At the GGA-PBE level, the (001) surface of CoB (Pnma) (7.8 Å film) shows a density of states within about 0.2 eV of the Fermi level of 0.790 states/eV per atom.
At the GGA-PBE level, the L21 ScCu$_2$In(1 1 0) surface (slab thickness = 9.1 Å) shows a density of states within about 0.2 eV of the Fermi level of 0.630 states/eV per atom.